Calculated properties

Within r2SCAN, a (11-20) slab of V6Mo [R-3] (11.1 Å slab) is found to have an average nearest-neighbour interatomic distance of 2.483 Å, a height difference between the highest and lowest nuclei in the film of 9.982 Å and a minimum interatomic distance of 2.432 Å. Within r2SCAN, a neutral nitrogen vacancy (V_{N}) (next to 6 Sc) in YSc4InN6 [P-3m1] (36 atoms/cell) is found to have a mean outward NN displacement Δr around the defect of 0.112 Å and a largest displacement of a host atom of 0.113 Å. Within r2SCAN, a (110) slab of La3ZnIn2 [P4/mmm] (10.6 Å slab) is found to have an average nearest-neighbour interatomic distance of 3.275 Å, a height difference between the highest and lowest nuclei in the film of 8.417 Å and a minimum interatomic distance of 3.121 Å. Ag3In2GaSe6 [C2/m] was studied in HSE06 (remark: doubtful: it includes the strain energy of another functional's geometry), where its formation energy equals -0.39 eV per atom. A zinc-on-aluminum substitution (Zn_{Al}) (site 1 of 4) in NiCu3Al2 [P3m1] (25% Zn-doped) was studied in vdW-DF, where its spin polarisation of the electronic states near the Fermi level equals -5.32 % and its max. atomic spin moment m_s equals 0.147 μB. A neutral nickel vacancy (V_{Ni}) (next to 4 Fe, 2 Ni, 2 Pd and 4 Pt) in Fe3Pt4PdNi4 [Pm] (24-atom supercell, elemental reference states) was studied in PBEsol, where its ΔE_f equals 1.58 eV. The (100) surface of YbAu3 [Pmmn] (9.9 Å film) was studied in r2SCAN, where its workfunction equals 3.98 eV. A bromine-on-selenium substitution (Br_{Se}) in a sheet of SnZnSSe (11.1% Br-doped) was studied in r²SCAN+rVV10 (remark: doubtful), where its workfunction equals 4.26 eV. A (010) slab of strontium orthogermanate [Fddd] (10.4 Å slab) was studied in HISS, where its electron affinity (EA) equals 1.87 eV. Hf2Zr3TiN6 [C2/m] was studied in PBEsol+DMFT, where its maximum long-time d-shell magnetic moment in the paramagnetic phase equals 0.152 μB and its largest equal-time local magnetic moment of any d shell equals 1.431 μB. A (100)-oriented slab of CaFeC (film thickness ~12 Å, plane indexed on the ordered lattice, Y replacing the outermost Ca atoms) was studied in PBEsol, where its mean density of states in a window of roughly ±0.2 eV centred on E_F equals 0.701 states/eV per atom. A selenium-on-phosphorus substitution (Se_{P}) in Ca3BPO3 [P63/mmc] (on 1 of 6 sublattice sites) was studied in HSE06 (remark: doubtful), where its total magnetic moment per cell equals 0.500 μB and its max. atomic spin moment m_s equals 0.015 μB. Mg4Cu5Zn [P4/mmm] was studied in HSE06, where its mean density of states in a window of roughly ±0.2 eV centred on E_F equals 0.228 states/eV per atom. Within HSE06, a neutral Hg interstitial in Cd5Hg3Se6Te2 [P1] (32-atom cell) is found to have a calculated gap between the highest occupied and lowest unoccupied levels of 0.190 eV. Within rev-vdW-DF2, a (11-20) slab of RuIr [P-6m2] (4.1 Å slab) (remark: doubtful: it includes the strain energy of another functional's geometry) is found to have a surface energy per unit area of 3.54 J m⁻². Within PBEsol, a (11-20)-oriented slab of Hf2ZnN (film thickness ~10 Å, plane indexed on the ordered lattice, Mg replacing the outermost Zn atoms) is found to have an average nearest-neighbour interatomic distance of 2.328 Å, a thickness t measured between outermost atomic centres of 8.924 Å and a shortest interatomic distance between a substituted site and the remainder of the film of 3.103 Å. Within r2SCAN, Rb2CrF5 [P4/mmm] is found to have a max. atomic spin moment m_s of 2.522 μB. Within r²SCAN+rVV10, a neutral oxygen vacancy (V_{O}) (4-fold site) in SrAuO2 [C2/m] (24-atom supercell, elemental reference states) (remark: doubtful: it includes the strain energy of another functional's geometry) is found to have a ΔE_f of 2.20 eV. Within PET-MAD-S 1.6 (machine-learned potential), Y2Cu3Al2 [C2/m] is found to have an atomic volume of 18.2 Å³/atom. Within r2SCAN, a neutral nickel-on-magnesium antisite defect (Ni_{Mg}) in SrMgNiGa [R3m] (32 atoms/cell) is found to have a mean outward NN displacement Δr around the defect of -0.104 Å and a largest displacement of a host atom of 0.189 Å. Na3Ag2AuC6 [C2/m] was studied in HSE06, where its arithmetic mean of the Voigt and Reuss shear moduli equals 20.17 GPa, its VRH-averaged elastic modulus E equals 51.85 GPa, its formation energy referenced to the P4/mmm phases of NaAgC2 and NaAuC2 equals -2.089 meV per atom, its ν (Hill average) equals 0.285, its longitudinal wave speed c_L in a polycrystal equals 4.071 km/s and its transverse wave speed c_T in a polycrystalline solid equals 2.232 km/s. Within PBEsol, Nb substituting for Cu in Cu2ZnSnS4 [I-42m] (1 in 10) (remark: doubtful: the moment doesn't fit the electron count, so bands are partly filled on this k-mesh) is found to have a total magnetic moment per cell of 0.819 μB and a max. atomic spin moment m_s of 0.300 μB. A neutral antimony-on-zinc antisite defect (Sb_{Zn}) (site 1 of 2) in Zn3GeSb4 [I-42m] (32-atom supercell, elemental reference states) was studied in r2SCAN, where its ΔE_f equals -0.22 eV. Within HSE06, a (001) slab of FePtNi [C2] (10.6 Å slab) (remark: doubtful: the run may have ended in a false, metastable or unconverged electronic or spin state) is found to have a workfunction of 4.64 eV. Within SevenNet-l3i5 (machine-learned potential), Ti2V2C3N [R-3m] is found to have a compression modulus of 290 GPa. Within HSE06, an antimony-on-silicon substitution (Sb_{Si}) (site 2 of 2) in ordered TiPtGe0.25Si0.75 [I-42m] (on 1 of 6 sublattice sites) (remark: doubtful: it includes the strain energy of another functional's geometry) is found to have a substitution energy of 1.52 eV. Within HSE03, a neutral N vacancy (next to 3 Mo and 3 W) in Ta2W2MoN5 [P-6m2] (40-atom cell) is found to have a mean density of states in a window of roughly ±0.4 eV centred on E_F of 0.279 states/eV per atom. Within HISS, a (010) slab of WHg2TlF6 [Immm] (7.8 Å slab) (remark: doubtful: it includes the strain energy of another functional's geometry) is found to have a surface energy per unit area of 0.01 J m⁻². A neutral niobium vacancy (V_{Nb}) (site 5 of 5) in Nb12Al3Sn [Pmmm] (32 atoms/cell) was studied in LDA, where its mean density of states in a window of roughly ±0.4 eV centred on E_F equals 1.110 states/eV per atom. Within LDA (VWN), a (001) slab of NbIr2 [I41/amd] (6.0 Å slab) is found to have a mean density of states in a window of roughly ±0.2 eV centred on E_F of 1.088 states/eV per atom. Zr4O4TeS3 [Cm] was studied in SevenNet-0 (machine-learned potential) (remark: doubtful: it includes the strain energy of another functional's geometry), where its formation energy referenced to the P63mc phases of ZrOTe and ZrOS equals 3.629 meV per atom. Within EV93, a (100) slab of Li4CuNCl2 [Immm] (9.0 Å slab) is found to have a workfunction of 2.82 eV.